crystal  space group  case  method  IP [eV]
AcOBr  P4/nmm  (100) surface, 10.7 Å film  HSE12s  6.26